Task: estimate the r2SCAN result for SrTiNb2N5 (space group Cmcm).
Answer: cell volume per atom 11.9 Å³/atom

Q: What does r2SCAN give for Fe3Pt2Rh3 (space group R-3m)?
A: The shear modulus μ is 109 GPa and the E is 283 GPa.

Q: What does r2SCAN give for NiRhSe4 (space group Pca21)?
A: The calculated band gap E_g is 0.00 eV.

Q: What does r2SCAN+U give for CoO3Pt (space group R-3)?
A: The calculated band gap E_g is 2.09 eV.